Calculated properties

- Mn5Ni8Sn3 (R-3m): DFT (r2SCAN) volume 13.4 Å³ per atom